DFT results

Crystal & Case & Method & Remark & Result \\
\hline
CH$_{3}$CHO* → CH$_{3}$CO* + H* on Ir(211) & - & harmonic transition-state theory on rev-vdW-DF2 & this method missed its lab check on barriers & log₁₀ of the forward rate constant k$_{f}$ (s⁻¹) at 200 °C 13.0; log₁₀ of the forward rate constant k$_{f}$ (s⁻¹) at 300 °C 13.0; log₁₀ of the forward rate constant k$_{f}$ (s⁻¹) at 400 °C 13.0; log10 of the reverse rate constant in s⁻¹ at 300 °C, per site at unit coverages 4.4; log₁₀ of the surface reaction probability per collision from the gas phase at 300 °C 0.0 \\
reaction Ru(cymene)(chd)* → Ru(cyclo[CH2CHCHCHCHCH])(cymene)* + H* on Ru(0001) precovered with 3.8 NH per nm² & 1.59 nm² cell, chd: 1,3-cyclohexadiene, cymene: p-cymene & harmonic transition-state theory on optB88-vdW//rev-vdW-DF2 & the same calculation in rev-vdW-DF2 missed its lab check on clean surfaces' barriers; may be too fast, as any rise to the separated fragments isn't counted & log₁₀ of the forward rate constant k$_{f}$ (s⁻¹) at 200 °C 2.8; log₁₀ of the forward rate constant k$_{f}$ (s⁻¹) at 300 °C 4.6; log₁₀ of the forward rate constant k$_{f}$ (s⁻¹) at 400 °C 5.8 \\
elementary step CH$_{2}$CHCH$_{2}$* → CH$_{2}$CHCH* + H* at the Ni/Si-terminated (111) surface of NiSi & - & harmonic transition-state theory on r2SCAN+rVV10//rev-vdW-DF2 & the same calculation in rev-vdW-DF2 missed its lab check on barriers; the barrier may be too low, as DFT didn't follow the whole path & log₁₀ of the forward rate constant k$_{f}$ (s⁻¹) at 200 °C 0.8; log₁₀ of the forward rate constant k$_{f}$ (s⁻¹) at 300 °C 3.0; log₁₀ of the forward rate constant k$_{f}$ (s⁻¹) at 400 °C 4.6; log10 of the reverse rate constant in s⁻¹ at 300 °C, per site at unit coverages 4.2 \\
reaction RhCp(CO)* → Rh(Cp)* + CO* on Al/Rh-terminated RhAl(110) & - & harmonic transition-state theory on optB88-vdW//rev-vdW-DF2 & the same calculation in rev-vdW-DF2 missed its lab check on barriers & log₁₀ of the forward rate constant k$_{f}$ (s⁻¹) at 200 °C 7.6; log₁₀ of the forward rate constant k$_{f}$ (s⁻¹) at 300 °C 8.6; log₁₀ of the forward rate constant k$_{f}$ (s⁻¹) at 400 °C 9.2; log10 of the reverse rate constant in s⁻¹ at 300 °C, per site at unit coverages 7.4 \\
elementary step SiHCl$_{3}$* → SiCl$_{3}$* + H* on the Si-terminated (210) surface of HfSi (cell with b < c < a) & - & harmonic transition-state theory on rev-vdW-DF2 & this method missed its lab check on barriers; it probably has a faster way to split & log₁₀ of the forward rate constant k$_{f}$ (s⁻¹) at 200 °C 12.6; log₁₀ of the forward rate constant k$_{f}$ (s⁻¹) at 300 °C 12.6; log₁₀ of the forward rate constant k$_{f}$ (s⁻¹) at 400 °C 12.6; log10 of the reverse rate constant in s⁻¹ at 300 °C, per site at unit coverages 9.0; log₁₀ of the surface reaction probability per collision from the gas phase at 300 °C 0.0 \\
SiHF* → SiH* + F* on Si-terminated C54-TiSi$_{2}$(111) (17.6 preadsorbed Si/nm²) & 1.36 nm² cell & harmonic transition-state theory on rev-vdW-DF2 & this method missed its lab check on clean surfaces' barriers; the surface itself rearranges; the layer rearranges into a lower form than its reference; the layer has a lower arrangement that the search missed; the search may have missed a lower arrangement of the layer & log₁₀ of the forward rate constant k$_{f}$ (s⁻¹) at 200 °C -0.5; log₁₀ of the forward rate constant k$_{f}$ (s⁻¹) at 300 °C 1.8; log₁₀ of the forward rate constant k$_{f}$ (s⁻¹) at 400 °C 3.5 \\
surface reaction Rh(CH$_{2}$CHCH$_{2}$)$_{2}$(ads) + H(ads) → Rh(CH$_{2}$CHCH$_{2}$)(ads) + CH$_{3}$CHCH$_{2}$(ads) on Rh(111) & - & harmonic transition-state theory on rev-vdW-DF2 & this method missed its lab check on barriers; the saddle is only one stage's, and another may be higher; DFT didn't follow the whole path & 200 °C forward rate constant per site at unit coverages, log10(k/s⁻¹) 3.2; 300 °C forward rate constant per site at unit coverages, log10(k/s⁻¹) 4.9; 400 °C forward rate constant per site at unit coverages, log10(k/s⁻¹) 6.2; log10 of the reverse rate constant in s⁻¹ at 300 °C, per site at unit coverages 6.8 \\
Al(CH$_{3}$)$_{3}$Cl* + MoCl$_{3}$* → Al(CH$_{3}$)$_{2}$Cl* + Mo(CH$_{3}$)Cl$_{3}$* on Mo(111) & - & harmonic transition-state theory on optB88-vdW//rev-vdW-DF2 & the same calculation in rev-vdW-DF2 missed its lab check on barriers; the barrier may be far too high, as the path may not begin at the reactant's lowest pose; only an estimate, as no saddle converged & 200 °C forward rate constant per site at unit coverages, log10(k/s⁻¹) -11.1; 300 °C forward rate constant per site at unit coverages, log10(k/s⁻¹) -6.9; 400 °C forward rate constant per site at unit coverages, log10(k/s⁻¹) -4.0; log10 of the reverse rate constant in s⁻¹ at 300 °C, per site at unit coverages -12.4 \\
the reaction (CH3)2NNH2* → N(CH3)2* + NH2* on Cu(111) & - & harmonic transition-state theory on rev-vdW-DF2 & this method missed its lab check on barriers & log₁₀ of the forward rate constant k$_{f}$ (s⁻¹) at 200 °C 5.5; log₁₀ of the forward rate constant k$_{f}$ (s⁻¹) at 300 °C 6.9; log₁₀ of the forward rate constant k$_{f}$ (s⁻¹) at 400 °C 8.0; log10 of the reverse rate constant in s⁻¹ at 300 °C, per site at unit coverages 1.8; log₁₀ of the surface reaction probability per collision from the gas phase at 300 °C -3.2 \\
dissociation of adsorbed WO$_{2}$Cl into WOCl* and O* on Si-terminated t-WSi$_{2}$(112) (tetragonal) & - & harmonic transition-state theory on rev-vdW-DF2 & this method missed its lab check on barriers; the saddle has no imaginary mode on a rigid slab & log₁₀ of the forward rate constant k$_{f}$ (s⁻¹) at 200 °C 1.0; log₁₀ of the forward rate constant k$_{f}$ (s⁻¹) at 300 °C 3.1; log₁₀ of the forward rate constant k$_{f}$ (s⁻¹) at 400 °C 4.5 \\
conversion of adsorbed TaBr$_{5}$ and adsorbed AlH$_{3}$ into adsorbed AlH$_{3}$Br and adsorbed TaBr$_{4}$ on Al-terminated Al$_{3}$Ta(110) & - & harmonic transition-state theory on optB88-vdW//rev-vdW-DF2 & the same calculation in rev-vdW-DF2 missed its lab check on barriers & 200 °C forward rate constant per site at unit coverages, log10(k/s⁻¹) 3.6; 300 °C forward rate constant per site at unit coverages, log10(k/s⁻¹) 5.2; 400 °C forward rate constant per site at unit coverages, log10(k/s⁻¹) 6.4; log10 of the reverse rate constant in s⁻¹ at 300 °C, per site at unit coverages -4.1 \\
Rh(CH$_{2}$CHCH)(CO)$_{2}$* → Rh(CO)$_{2}$* + CH$_{2}$CHCH* reaction on silicon-terminated MnP-type RhSi(011) (axes b < a < c) & - & harmonic transition-state theory on rev-vdW-DF2 & this method missed its lab check on barriers & log₁₀ of the forward rate constant k$_{f}$ (s⁻¹) at 200 °C 12.7; log₁₀ of the forward rate constant k$_{f}$ (s⁻¹) at 300 °C 12.7; log₁₀ of the forward rate constant k$_{f}$ (s⁻¹) at 400 °C 12.8; log10 of the reverse rate constant in s⁻¹ at 300 °C, per site at unit coverages 9.0 \\
the reaction CH3CCH2* → CH2CCH2* + H* on Al/Ir-terminated IrAl(110) & - & harmonic transition-state theory on RPBE//rev-vdW-DF2 & - & log₁₀ of the forward rate constant k$_{f}$ (s⁻¹) at 200 °C 4.3; log₁₀ of the forward rate constant k$_{f}$ (s⁻¹) at 300 °C 5.8; log₁₀ of the forward rate constant k$_{f}$ (s⁻¹) at 400 °C 6.8; log10 of the reverse rate constant in s⁻¹ at 300 °C, per site at unit coverages 6.0 \\
*Hf(CH$_{3}$NCH$_{2}$) → *Hf + *CH$_{3}$NCH$_{2}$ on HfN(100), Hf/N-terminated & - & harmonic transition-state theory on rev-vdW-DF2 & this method missed its lab check on barriers; the program warned about an electronic state & log₁₀ of the forward rate constant k$_{f}$ (s⁻¹) at 200 °C -4.6; log₁₀ of the forward rate constant k$_{f}$ (s⁻¹) at 300 °C -1.5; log₁₀ of the forward rate constant k$_{f}$ (s⁻¹) at 400 °C 0.6; log10 of the reverse rate constant in s⁻¹ at 300 °C, per site at unit coverages 8.5 \\
elementary step SiI$_{2}$OCH$_{3}$* + * → CH$_{3}$O* + SiI$_{2}$* on Si-terminated TaSi$_{2}$(10$\bar{1}$2) & - & harmonic transition-state theory on RPBE//rev-vdW-DF2 & - & log₁₀ of the forward rate constant k$_{f}$ (s⁻¹) at 200 °C 11.8; log₁₀ of the forward rate constant k$_{f}$ (s⁻¹) at 300 °C 12.0; log₁₀ of the forward rate constant k$_{f}$ (s⁻¹) at 400 °C 12.1; log10 of the reverse rate constant in s⁻¹ at 300 °C, per site at unit coverages 12.2 \\
the reaction C2H5* → CH3* + CH2* on Co/Si-terminated CoSi(100) & - & harmonic transition-state theory on r2SCAN+rVV10//rev-vdW-DF2 & the same calculation in rev-vdW-DF2 missed its lab check on barriers; the slab's lower magnetic state isn't used & log₁₀ of the forward rate constant k$_{f}$ (s⁻¹) at 200 °C -1.8; log₁₀ of the forward rate constant k$_{f}$ (s⁻¹) at 300 °C 0.8; log₁₀ of the forward rate constant k$_{f}$ (s⁻¹) at 400 °C 2.6; log10 of the reverse rate constant in s⁻¹ at 300 °C, per site at unit coverages 2.1 \\